First-principles data

Crystal  Symmetry  System  Functional  Remark  Result
β-Si<sub>3</sub>N<sub>4</sub>(0001) (6.0 NH<sub>2</sub>/nm², 6.0 NH/nm²) after adding 2.7 HCl/nm²  -  one impact of a neutral 50 eV Ar atom, incident along the normal, on a line that passes 1.67 Å from Cl 1.9 Å above the top and 1.51 Å from H 0.5 Å above the top, slab at 0 K, depths below the host's highest atom, negative above it  r2SCAN molecular dynamics  one trajectory, not a mean  E<sub>k</sub>(projectile) at t = 0.8 fs 50.01 eV; E<sub>k</sub>(projectile) at t = 5 fs 49.92 eV; E<sub>k</sub>(projectile) at t = 9.2 fs 49.31 eV; E<sub>k</sub>(projectile) at t = 13.4 fs 47.05 eV; E<sub>k</sub>(projectile) at t = 17.7 fs 43.25 eV; E<sub>k</sub>(projectile) at t = 22.2 fs 42.16 eV
bixbyite In2O3  Ia-3  Te on O's site, net spin 1 μB at charge +3 and 0 μB at charge +2, in a metastable form at charge +3  DD-r2SCAN  it has rearranged away from the named sites; one charge is never the lowest (negative U)  transition level ε(2+/3+) measured from the VBM 1.19 eV; transition level ε(2+/3+) measured down from the CBM 2.33 eV
InAlP2 (P-4m2) with Te on 3.12% of the P sites (6.8×10²⁰ cm⁻³)  -  ordered alloy, periodic array of neutral dopants, at the undoped r2SCAN lattice, no spin-orbit coupling  HSE06 on r2SCAN geometries  not checked against measurements  v<sub>doped</sub>/v<sub>undoped</sub> (band velocity at the Fermi surface, supercell folding corrected) 1.04; spectral weight of the band crossing E<sub>F</sub> after unfolding 89 %; Te character of the band at the Fermi surface 2.3 %; projected weight of the undoped band on the atom to be replaced, at the Fermi surface 1.2 %
Si vacancy decorated with 3 H atoms near the interface of Si<sub>3</sub>N<sub>4</sub> on Si(001)  -  3.8 Å into the Si from interface 1  r2SCAN  one site in one model; the defect moves or rebonds away from this site; includes a wider rearrangement of the stack; not checked against measurements  binding energy (positive if bound) relative to 3 separate atoms of interstitial H 8.5 Å into the Si (Fermi level at the CBM of Si) 5.96 eV